Computed values

Task: estimate the DFT-PBEsol result for Ac2PH2Br in No. 164.
Answer: mean atomic volume 21.4 Å³/atom